1. niobium(IV) fluoride (I4/mmm), -2% uniaxial strain along [100]: vdW-DF2 mean atomic volume 14 Å3/atom
2. intermetallic TiIr7 (Fm-3m), +2% biaxial strain in the (001) plane, other dimensions held: HISS+SOC computed VBM–CBM gap 0.0 eV
3. rock-salt scandium monosulphide (Fm-3m), -0.75% uniaxial strain along [001]: DFT-PBEsol N(E) within ~0.2 eV of EF 0.500 states/eV per atom, average band velocity magnitude at EF 7.585 10⁵ m/s, total energy per atom referenced to zero strain 0.861 meV/atom, stress along the uniaxial loading direction (positive for tension) -2.172 GPa
4. Ba5Bi2OSe (P4/mmm): DFT-PBEsol elastic stiffness c13 19.56 GPa, elastic stiffness c33 66.79 GPa, elastic stiffness c44 16.39 GPa, VRH Poisson's ratio 0.260, polycrystalline longitudinal sound velocity 3.232 km/s, transverse wave speed cT in a polycrystalline solid 1.841 km/s
5. zinc-blende ZnO, +2.4% uniaxial strain along [001], other dimensions held: Tersoff (force field) lowest zone-center optical phonon frequency (negative if imaginary) 606.9 1/cm
6. Cr3VCN (Imm2): DFT-PBEsol mean atomic volume 10 Å3/atom
7. VSnS3Se (Pm): rVV10 lowest zone-center optical phonon frequency (negative if imaginary) -104.1 1/cm
8. gold niobium selenide (Au3NbSe4) (P-43m): DFT (r2SCAN) electron effective mass m* 0.22 mₑ
9. calcium iron oxide (Ca2FeO3) (P-3m1): PBEsol+SOC highest spin magnetic moment among all atomic sites 3.566 Bohr magnetons, largest magnitude of the atomic orbital moment μL 0.043 Bohr magnetons
10. SrRuTeO6 (P312), -1.6% uniaxial strain along [0001]: hybrid DFT (HSE06) (remark: without LO-TO splitting) highest optical phonon frequency at Γ 699 1/cm
11. ZnTiTa (P4/nmm): DFT-PBEsol (remark: without LO-TO splitting) highest optical phonon frequency at Γ 250 1/cm
12. intermetallic MgZrZn (P4/nmm), +3.6% biaxial strain in the (001) plane: DFT (r2SCAN) (remark: without LO-TO splitting) highest optical phonon frequency at Γ 261 1/cm
13. Ga5Al3TeSe7 (P3m1), -2.25% biaxial strain in the (0001) plane, other dimensions held: rVV10 computed lowest direct band-gap energy E_dir 0.312 eV
14. ordered In0.75Ga0.25 (Pm-3m): DFT-PBEsol (remark: doubtful: the k-mesh, or the interpolation on it, may be too coarse) N(E) within ~0.2 eV of EF 0.539 states/eV per atom, average band velocity magnitude at EF 11.17 10⁵ m/s
15. rubidium gold silicide (RbAu3Si) (R3m), +1.5% biaxial strain in the (11-20) plane: DFT (LDA) mean atomic volume 22 Å3/atom
16. Hg7S6Se (R3m): DFT-PBEsol elastic stiffness c44 13.29 GPa, VRH Poisson's ratio 0.379, polycrystalline longitudinal sound velocity 3.212 km/s, transverse wave speed cT in a polycrystalline solid 1.416 km/s, ΘD (elastic) 161.0 K